First-principles data

Q: What does DFT-LDA give for a (100)-oriented film of TiIrO₄ (t_film ≈ 10 Å, surface ∥ parent {110}_tet, S replacing the outermost O)?
A: The mean nearest-neighbor separation is 1.983 Å, the thickness d from the bottommost to the topmost atom is 10.01 Å and the nearest-neighbor distance between a substituted site and the rest of the film is 2.384 Å.

Task: estimate the DFT (PBEsol) result for the (100) surface of GaAl2P2N (Imm2) (9.0 Å film).
Answer: mean nearest-neighbor separation 2.121 Å, separation of the film's two opposite outermost atomic planes 7.998 Å and shortest interatomic distance d_min 1.858 Å

Task: estimate the r2SCAN meta-GGA result for the (010) surface of LiBO2 (P21/c) (6.6 Å film).
Answer: mean nearest-neighbor separation 1.480 Å, separation of the film's two opposite outermost atomic planes 4.578 Å and shortest interatomic distance d_min 1.315 Å

Q: What does DFT (PBEsol) give for a (100)-oriented surface of TaW (Cmmm, orthorhombic) (slab thickness = 6.4 Å)?
A: The mean nearest-neighbor separation is 2.644 Å, the separation of the film's two opposite outermost atomic planes is 4.700 Å and the shortest interatomic distance d_min is 2.628 Å.

Task: estimate the DFT (PBEsol) result for a (112̄0)-oriented surface of ferroelectric lithium tantalate (R3c, rhombohedral) (slab thickness = 5.1 Å).
Answer: mean nearest-neighbor separation 1.856 Å and separation of the film's two opposite outermost atomic planes 4.761 Å

Task: estimate the DFT (PBEsol) result for the (100) surface of HfTiO4 (P21) (14.6 Å film).
Answer: mean nearest-neighbor separation 1.960 Å, separation of the film's two opposite outermost atomic planes 13.97 Å and shortest interatomic distance d_min 1.780 Å

Q: What does DFT (PBEsol) give for a (010)-oriented surface of dicopper tin trisulfide (Cc, monoclinic) (slab thickness = 5.7 Å)?
A: The mean nearest-neighbor separation is 2.276 Å, the separation of the film's two opposite outermost atomic planes is 4.192 Å and the shortest interatomic distance d_min is 2.228 Å.

Task: estimate the DFT (PBEsol) result for a (0001)-oriented surface of rhombohedral cadmium metastannate (slab thickness = 15.0 Å).
Answer: mean nearest-neighbor separation 2.087 Å, separation of the film's two opposite outermost atomic planes 12.95 Å and shortest interatomic distance d_min 2.042 Å

Task: estimate the PBE+D3(BJ) result for a two-dimensional structure of SrPbBr₂I₂ (C2/m, monoclinic) (thickness of 2 layers).
Answer: mean nearest-neighbor separation 3.118 Å, thickness d from the bottommost to the topmost atom 10.66 Å and average layer spacing d_avg 6.810 Å

Q: What does DFT (PBEsol) give for the (001) surface of rock-salt SrO (Fm-3m) (10.3 Å film)?
A: The mean nearest-neighbor separation is 2.484 Å, the separation of the film's two opposite outermost atomic planes is 7.640 Å and the shortest interatomic distance d_min is 2.471 Å.

Task: estimate the DFT (PBEsol) result for the (001) surface of TiSiGe (P2/c) (9.0 Å film).
Answer: mean nearest-neighbor separation 2.523 Å, separation of the film's two opposite outermost atomic planes 8.142 Å and shortest interatomic distance d_min 2.441 Å

Q: What does DFT (PBEsol) give for a (101̄0)-oriented surface of wurtzite zinc(II) sulfide (slab thickness = 6.6 Å)?
A: The mean nearest-neighbor separation is 2.243 Å, the separation of the film's two opposite outermost atomic planes is 4.745 Å and the shortest interatomic distance d_min is 2.205 Å.

Q: What does DFT (PBEsol) give for a (0001)-oriented surface of LuAl₃ (P6₃/mmc, hexagonal) (slab thickness = 9.2 Å)?
A: The mean nearest-neighbor separation is 2.827 Å, the separation of the film's two opposite outermost atomic planes is 7.033 Å and the shortest interatomic distance d_min is 2.724 Å.

Q: What does DFT (PBE) give for a (100)-oriented surface of In₂GaNAs₂ (Imm2, orthorhombic) (slab thickness = 7.8 Å)?
A: The mean nearest-neighbor separation is 2.204 Å, the separation of the film's two opposite outermost atomic planes is 6.771 Å and the shortest interatomic distance d_min is 1.913 Å.

Q: What does r2SCAN meta-GGA give for a (010)-oriented surface of GST-225 (Cm, monoclinic) (slab thickness = 12.0 Å)?
A: The mean nearest-neighbor separation is 2.770 Å, the separation of the film's two opposite outermost atomic planes is 9.684 Å and the shortest interatomic distance d_min is 2.718 Å.

Q: What does DFT (PBEsol) give for the (11-20) surface of TaAs (P-6m2) (11.8 Å film)?
A: The mean nearest-neighbor separation is 2.585 Å, the separation of the film's two opposite outermost atomic planes is 10.76 Å and the shortest interatomic distance d_min is 2.551 Å.

Task: estimate the PBE+D3(BJ) result for a two-dimensional structure of SnSiS₂Te₂ (Pm, monoclinic) (thickness of 3 layers).
Answer: mean nearest-neighbor separation 2.514 Å, thickness d from the bottommost to the topmost atom 15.83 Å and average layer spacing d_avg 6.290 Å

Task: estimate the DFT-LDA result for a two-dimensional structure of W₂NbReS₈.
Answer: mean nearest-neighbor separation 2.377 Å, thickness d from the bottommost to the topmost atom 3.157 Å, cell length a 6.263 Å, b 10.85 Å, avg. distance from Re to its 6 NNs 2.367 Å and avg. distance from Nb to its 6 NNs 2.419 Å

Task: estimate the DFT (PBEsol) result for a (010)-oriented surface of ScCoSi (Pnma, orthorhombic) (slab thickness = 5.9 Å).
Answer: mean nearest-neighbor separation 2.380 Å, separation of the film's two opposite outermost atomic planes 3.879 Å and shortest interatomic distance d_min 2.252 Å

Task: estimate the DFT (PBEsol) result for a (001)-oriented surface of beta-iron tetraphosphide (slab thickness = 8.2 Å) (remark: doubtful).
Answer: mean nearest-neighbor separation 2.176 Å, separation of the film's two opposite outermost atomic planes 6.380 Å and shortest interatomic distance d_min 2.104 Å

Q: What does rVV10 give for a two-dimensional structure of CdI2-type ferrous iodide (thickness of 3 layers)?
A: The mean nearest-neighbor separation is 2.851 Å, the thickness d from the bottommost to the topmost atom is 16.73 Å and the average layer spacing d_avg is 6.726 Å.

Q: What does DFT (PBEsol) give for a (010)-oriented surface of Sc₃AlN₄ (C2/m, monoclinic) (slab thickness = 7.7 Å)?
A: The mean nearest-neighbor separation is 2.034 Å, the separation of the film's two opposite outermost atomic planes is 6.115 Å and the shortest interatomic distance d_min is 1.878 Å.

Q: What does DFT (PBEsol) give for a (001)-oriented surface of disodium sulfide (Pnma, orthorhombic) (slab thickness = 8.3 Å)?
A: The mean nearest-neighbor separation is 2.683 Å, the separation of the film's two opposite outermost atomic planes is 6.657 Å and the shortest interatomic distance d_min is 2.644 Å.

Task: estimate the PBE+D3(BJ) result for a two-dimensional structure of Hf₃ZrS₈ (P2/m, monoclinic) (thickness of 2 layers).
Answer: mean nearest-neighbor separation 2.544 Å, thickness d from the bottommost to the topmost atom 8.701 Å and average layer spacing d_avg 5.780 Å